Calculated properties

KAgSe2 in No. 15
functional: r²SCAN+rVV10
computed band gap Eg: 1.00 eV

Pb2TmSbO6 in No. 148
functional: HSE06
remark: 4f levels left out
computed direct gap Eg^dir: 3.99 eV

MgCd2OsO6 in No. 14
functional: r²SCAN
E_f: -1.56 eV atom⁻¹

Mg6Ni2Rh in Immm
functional: r²SCAN
real part of the dielectric constant at a wavelength of 633 nm: -9.3
ε2 at 633 nm: 16